First-principles data

When nitrogen substituting for oxygen in amorphous indium gallium zinc oxide (In:Ga:Zn = 1:1:4) (averaged over sites) is calculated with HSE06 (relaxed in HSE06) (remark: a learned potential made the glass; not checked against measurements, and a related check on crystals missed; the sites that gave a value needn't be typical), the incorporation energy of ½N2 into the O vacancy (initial charge 0, final charge -1, Fermi energy at the CBM, negative if exothermic) is 0.36 eV and the incorporation energy of ½N2 into the O vacancy (initial charge +2, final charge -1, Fermi energy at the CBM, negative if exothermic) is -0.15 eV.

When N on O's site in amorphous In-Ga oxide (In:Ga = 1:2) (at an O site originally bonded to Ga at 1.82 Å, In at 2.10 Å, In at 2.21 Å) is calculated with HISS (remark: a learned potential made the glass; not checked against measurements, and a related check on crystals missed; one site in one model), the incorporation energy of ½N2 into the O vacancy (initial charge 0, final charge -1, Fermi energy at the CBM, negative if exothermic) is -0.17 eV and the incorporation energy of ½N2 into the O vacancy (initial charge +2, final charge -1, Fermi energy at the CBM, negative if exothermic) is -1.49 eV.